Relaxed structures from a DFT study of Au on Si's site next to interstitial vanadium (V, which isn't a vacancy) in Si (Fd-3m)

They can include metastable forms and reference structures, such as a clean host or a free molecule. Learned potentials proposed many of the starting structures, and made any amorphous part.

A periodic cell (AuSi255V, charge -1, net moment 3 μB), relaxed in r2SCAN:
257
Lattice="-10.8885 10.8885 10.8885 10.8885 -10.8885 10.8885 10.8885 10.8885 -10.8885" pbc="T T T"
V 10.86 10.86 -8.138
Si 9.527 6.811 -6.805
Si 6.81 9.528 -6.805
Si 13.635 8.096 -5.374
Si 8.166 8.167 -5.444
Si 8.096 13.635 -5.374
Si 4.091 4.092 -4.09
Si 14.974 4.08 -4.081
Si 6.806 6.807 -4.084
Si 9.527 9.528 -4.088
Si 4.079 14.974 -4.081
Si 12.24 6.768 -4.045
Si 6.767 12.241 -4.045
Si 10.888 2.72 -2.722
Si 16.338 2.721 -2.721
Si 8.174 5.448 -2.725
Si 13.613 5.421 -2.699
Si 5.447 8.175 -2.725
Si 10.889 8.169 -2.718
Si 8.168 10.889 -2.718
Si 5.421 13.614 -2.699
Si 2.721 16.338 -2.721
Si 4.121 1.404 -1.4
Si 9.523 1.362 -1.361
Si 14.974 1.361 -1.361
Si 1.403 4.122 -1.4
Si 6.812 4.092 -1.369
Si 4.091 6.812 -1.369
Si 9.53 6.81 -1.359
Si 1.361 9.524 -1.362
Si 6.809 9.531 -1.359
Si 1.361 14.975 -1.361
Si 12.248 4.07 -1.347
Si 4.069 12.248 -1.347
Si 2.818 2.818 -0.096
Si 5.422 0.014 -0.003
Si 10.885 0.001 0
Si 16.337 0.003 0.002
Si 21.755 -0.021 0.019
Si 8.162 2.724 -0.002
Si 13.612 2.716 0.007
Si 0.014 5.423 -0.003
Si 10.888 5.444 0.003
Si 5.483 5.484 -0.003
Si 2.724 8.162 -0.002
Si 8.183 8.184 0.003
Si 0.001 10.886 0
Si 5.444 10.889 0.003
Si 2.715 13.613 0.007
Si 0.002 16.337 0.002
Au 1.481 1.481 1.241
Si 4.121 4.122 1.319
Si 9.522 -1.359 1.362
Si 14.972 -1.358 1.358
Si 4.069 -1.35 1.38
Si 6.795 1.365 1.358
Si 12.247 1.361 1.361
Si 17.707 1.372 1.35
Si -1.35 4.069 1.38
Si 9.523 4.084 1.361
Si 14.974 4.083 1.361
Si 1.364 6.796 1.358
Si 6.831 6.831 1.359
Si 12.25 6.806 1.362
Si -1.36 9.523 1.362
Si 4.083 9.524 1.361
Si 9.538 9.539 1.363
Si 1.36 12.247 1.361
Si 6.806 12.25 1.362
Si -1.358 14.973 1.358
Si 4.083 14.975 1.361
Si 1.372 17.707 1.35
Si 10.885 -2.72 2.72
Si 16.328 -2.72 2.722
Si 2.703 -0.021 2.744
Si 8.159 0.004 2.718
Si 13.61 0.006 2.717
Si 19.047 0.003 2.719
Si -0.022 2.703 2.743
Si 5.423 2.725 2.708
Si 10.885 2.722 2.721
Si 16.337 2.721 2.72
Si 2.724 5.423 2.708
Si 8.163 5.445 2.723
Si 13.612 5.445 2.723
Si 0.003 8.16 2.718
Si 5.444 8.164 2.723
Si 10.89 8.168 2.725
Si -2.721 10.886 2.72
Si 2.721 10.886 2.721
Si 8.168 10.891 2.725
Si 0.005 13.611 2.717
Si 5.444 13.612 2.723
Si -2.72 16.329 2.722
Si 2.72 16.337 2.72
Si 0.003 19.048 2.719
Si 9.527 -4.084 4.084
Si 14.97 -4.079 4.08
Si 6.801 -1.36 4.082
Si 12.247 -1.35 4.072
Si 4.069 1.343 4.072
Si 9.522 1.361 4.081
Si 14.972 1.364 4.08
Si 1.342 4.069 4.072
Si 6.794 4.075 4.073
Si 12.248 4.082 4.08
Si -1.36 6.802 4.082
Si 4.074 6.794 4.073
Si 9.526 6.804 4.083
Si -4.085 9.528 4.084
Si 1.36 9.523 4.081
Si 6.803 9.527 4.083
Si -1.35 12.247 4.072
Si 4.081 12.249 4.08
Si -4.079 14.97 4.08
Si 1.364 14.973 4.08
Si 1.459 -1.429 4.152
Si -1.43 1.46 4.152
Si 5.449 -5.448 5.446
Si 10.887 -5.444 5.447
Si 8.165 -2.719 5.442
Si 13.607 -2.704 5.427
Si 5.445 0.01 5.44
Si 10.885 0.002 5.443
Si 16.328 0.001 5.442
Si 2.727 2.727 5.426
Si 8.16 2.722 5.44
Si 13.61 2.723 5.444
Si 0.009 5.445 5.44
Si 5.443 5.443 5.438
Si 10.889 5.442 5.441
Si -2.72 8.166 5.442
Si 2.722 8.161 5.44
Si 8.169 8.169 5.445
Si -5.444 10.888 5.447
Si 0.002 10.886 5.443
Si 5.441 10.889 5.441
Si -2.705 13.608 5.427
Si 2.723 13.611 5.444
Si 0 16.329 5.442
Si 0.003 0.003 5.451
Si 9.537 -6.813 6.817
Si 6.81 -4.084 6.806
Si 12.251 -4.057 6.78
Si 4.094 -1.356 6.812
Si 9.527 -1.362 6.807
Si 14.97 -1.358 6.801
Si 1.372 1.372 6.792
Si 6.808 1.357 6.808
Si 12.248 1.362 6.805
Si -1.356 4.095 6.812
Si 4.081 4.081 6.798
Si 9.525 4.079 6.8
Si -4.085 6.811 6.806
Si 1.356 6.809 6.808
Si 6.804 6.804 6.8
Si 12.245 6.803 6.802
Si -6.814 9.538 6.817
Si -1.362 9.528 6.807
Si 4.079 9.525 6.8
Si 9.528 9.529 6.809
Si 1.361 12.249 6.805
Si 6.802 12.245 6.802
Si -4.058 12.252 6.78
Si -1.359 14.97 6.801
Si 13.614 -5.405 8.127
Si -5.406 13.614 8.127
Si 10.902 -8.163 8.188
Si 8.172 -5.445 8.168
Si 5.449 -2.724 8.171
Si 10.887 -2.725 8.166
Si 2.72 0.002 8.162
Si 8.169 0.001 8.169
Si 13.608 0 8.167
Si 0.002 2.721 8.162
Si 5.443 2.721 8.161
Si 10.888 2.724 8.166
Si 2.721 5.443 8.161
Si 8.164 5.44 8.161
Si -2.724 5.45 8.17
Si -5.446 8.173 8.168
Si 0 8.17 8.169
Si 5.44 8.165 8.161
Si 10.897 8.171 8.166
Si -8.164 10.903 8.188
Si -2.725 10.888 8.166
Si 2.723 10.888 8.166
Si 8.17 10.898 8.166
Si 6.812 -6.807 9.53
Si 4.085 -4.085 9.531
Si 9.537 -4.094 9.536
Si 1.364 -1.358 9.527
Si 6.811 -1.363 9.532
Si -1.358 1.364 9.527
Si 4.083 1.361 9.525
Si 9.53 1.36 9.529
Si -4.086 4.086 9.531
Si 1.361 4.083 9.525
Si 6.802 4.08 9.525
Si -6.808 6.813 9.53
Si -1.364 6.811 9.531
Si 4.079 6.803 9.525
Si 9.532 6.799 9.516
Si -4.095 9.538 9.536
Si 1.36 9.531 9.529
Si 6.798 9.533 9.516
Si 12.231 9.539 9.542
Si 9.538 12.231 9.542
Si 8.184 -8.161 10.884
Si 5.449 -5.445 10.89
Si 2.723 -2.721 10.889
Si 8.17 -2.728 10.889
Si 0.005 0.006 10.889
Si 5.444 0 10.887
Si -2.722 2.723 10.888
Si 2.715 2.716 10.887
Si 8.167 2.722 10.888
Si -5.446 5.45 10.89
Si -0.001 5.445 10.887
Si 5.421 5.422 10.885
Si 8.095 8.096 10.864
Si -8.162 8.185 10.884
Si -2.729 8.171 10.889
Si 2.722 8.167 10.888
Si 6.806 1.361 12.249
Si 1.36 6.806 12.249
Si 9.459 9.459 12.151
Si 6.802 -4.08 12.254
Si 4.081 -1.358 12.251
Si 1.36 1.361 12.252
Si -1.358 4.082 12.25
Si 4.069 4.07 12.251
Si -4.081 6.803 12.254
Si 6.767 6.768 12.259
Si 8.17 -5.443 13.601
Si 5.441 -2.719 13.61
Si 2.721 0.001 13.613
Si 0.001 2.722 13.613
Si 5.444 2.72 13.611
Si -2.719 5.442 13.61
Si 2.719 5.444 13.611
Si -5.444 8.171 13.601
Si 6.798 -6.794 14.967
Si 4.079 -4.077 14.974
Si 1.36 -1.359 14.976
Si -1.36 1.361 14.976
Si 4.083 1.362 14.975
Si -4.078 4.079 14.974
Si 1.361 4.084 14.975
Si -6.794 6.799 14.967
Si 5.44 -5.438 16.335
Si 2.722 -2.718 16.339
Si 0.003 0.004 16.34
Si -2.718 2.722 16.339
Si 2.724 2.724 16.337
Si 5.447 5.448 16.325
Si 1.364 1.365 17.703
